Calculated properties

1. CaPbF4 in P4/mmm: WC calculated smallest direct gap 4.753 eV
2. L12 TiPd₃ in Pm3̄m, No. 221: optB88-vdW mean Fermi velocity 2.600 10⁵ m/s
3. TaNb4CN4 in P-6m2: PBEsol calculated band gap 0.00 eV
4. tetragonal Y₂CuGa₈ in P4/mmm, No. 123: PBE volume 18.9 Å³ per atom
5. trigonal ordered Mg₀.₅Cd₀.₂₅Zn₀.₂₅O in P3m1, No. 156, +2% biaxial strain in the (11-20) plane: GW (G0W0 from PBE) calculated band gap 1.95 eV
6. cubic Co₃NiSi₈ in Pm3̄m, No. 221: PBE volume 12.9 Å³ per atom
7. rhombohedral Mg₄Zn₃O₇ in R3m, No. 160, +1% biaxial strain in the (0001) plane, other dimensions held: PBE energy relative to the unstrained cell 2.540 meV/atom, mean in-plane stress, positive in tension 3.902 GPa
8. monoclinic ordered In₀.₆Al₀.₄As in Cm, No. 8, -1.5% biaxial strain in the (001) plane: SevenNet-0 (machine-learned potential) energy relative to the unstrained cell 3.020 meV/atom, mean in-plane stress, positive in tension -1.198 GPa
9. PbZnSeTe in P3m1: PBE lowest optical phonon at the zone centre (negative if imaginary) 24.76 cm⁻¹
10. monoclinic ordered Hf₀.₅Ti₀.₅SSe in C2, No. 5: PW91 calculated band gap 1.33 eV
11. monoclinic YNbO₄ in P2/c, No. 13, -2% biaxial strain in the (010) plane: HSE06@PBE calculated band gap 5.37 eV [measured: unstrained YNbO4 (C2/c): optical gap = 4.3 eV (luminescence excitation spectrum)]
12. cubic ordered Si₀.₆₂₅Ge₀.₃₇₅ in P4̄3m, No. 215, -1.5% uniaxial strain along [110]: r2SCANh calculated band gap 0.97 eV
13. hexagonal ordered SrAgAs₀.₅Sb₀.₅ in P6̄m2, No. 187: PET-MAD-S 1.6 (machine-learned potential) elastic constant C44 26.68 GPa, Poisson's ratio (Hill average) 0.237, longitudinal speed of sound in a polycrystal 3.808 km/s, transverse speed of sound in a polycrystal 2.237 km/s, elastic Debye temperature 246.8 K
14. MoNiSi in F-43m: PBEsol density 7.139 g/cm³, mean distance to the nearest neighbour 2.399 Å, lattice constant a 5.540 Å, mean distance from the Mo site to its 4 nearest neighbours 2.399 Å
15. tetragonal Cs₂SnBrClI₄ in I4mm, No. 107, +3% biaxial strain in the (001) plane: PBEsol energy relative to the unstrained cell 3.165 meV/atom, mean in-plane stress, positive in tension 0.394 GPa
16. ZrO2 in P42/nmc, -3.6% biaxial strain in the (001) plane: PBE lattice constant a 3.481 Å, lattice constant c 5.369 Å, density 6.291 g/cm³, mean distance to the nearest neighbour 2.034 Å, shortest distance from Zr to its first shell of neighbours 2.034 Å, longest distance from Zr to its first shell of neighbours 2.034 Å [measured: unstrained ZrO2 (tetragonal, P42/nmc): a = 5.11 Å (face-centred fluorite-type cell), density = 6.1 g/cm³]
17. monoclinic ordered Rb₀.₅K₀.₅H₂N in Pm, No. 6, +1.5% uniaxial strain along [100], other dimensions held: LDA mean electron mass 0.39 electron masses
18. trigonal In₂AuSb₃ in P3̄m1, No. 164: LDA (VWN) density of states within about 0.2 eV of the Fermi level 0.540 states/eV per atom
19. rhombohedral ordered AlAs₀.₅Sb₀.₅ in R3m, No. 160, +2.4% shear strain between [0001] and [1-100]: PET-OMat-S (machine-learned potential) (remark: without LO-TO splitting) top optical phonon 349 cm⁻¹
20. trigonal YLiOSe in P3m1, No. 156: PBE calculated smallest direct gap 1.836 eV
21. tetragonal CsPbI₃ in I4/mcm, No. 140: PBE+D3 hole mass (harmonic mean over directions) 0.198 m_e
22. trigonal Ta₂ZrMoC₂ in P3m1, No. 156: PBEsol volume 13.9 Å³ per atom
23. K2NiF4-type Ba2RuO4 in I4/mmm, -2% uniaxial strain along [100]: MACE-MPA-0 (machine-learned potential) energy relative to the unstrained cell 1.904 meV/atom, uniaxial stress, positive in tension -1.930 GPa
24. trigonal ordered Mg₀.₅Cd₀.₅S₀.₅Te₀.₅ in P3m1, No. 156: PBE+D3(BJ) calculated smallest direct gap 0.750 eV
25. NbWS2Se2, sheet, +0.8% biaxial strain in its plane: revPBE calculated band gap 0.00 eV
26. Ga2SbF in P-6m2: LDA density of states within about 0.2 eV of the Fermi level 0.210 states/eV per atom
27. Sc2Ge2Te5 in P-3m1, -1% biaxial strain in the (0001) plane: rVV10 hole mass (harmonic mean over directions) 0.759 m_e, energy relative to the unstrained cell 1.523 meV/atom, mean in-plane stress, positive in tension -0.826 GPa
28. Y2Mn2S7 in Fd-3m, spins ferromagnetic: PBEsol lattice constant a 11.92 Å, density 4.014 g/cm³, mean distance to the nearest neighbour 2.391 Å
29. hexagonal MoRu₃ in P6̄m2, No. 187, +3% uniaxial strain along [11-20], other dimensions held: PET-OMat-S (machine-learned potential) energy relative to the unstrained cell 15.94 meV/atom, uniaxial stress, positive in tension 11.37 GPa
30. tetragonal CaOsO₂Se in P4/mmm, No. 123, at 3 GPa: MACE-MPA-0 (machine-learned potential) volume 15.5 Å³ per atom
31. trigonal Sc₂InN₃ in P3̄m1, No. 164, -1.2% biaxial strain in the (0001) plane: HSE03 calculated smallest direct gap 3.028 eV
32. orthorhombic ordered PbMnP₀.₂₅As₀.₇₅ in Pmm2, No. 25: PBEsol calculated band gap 0.00 eV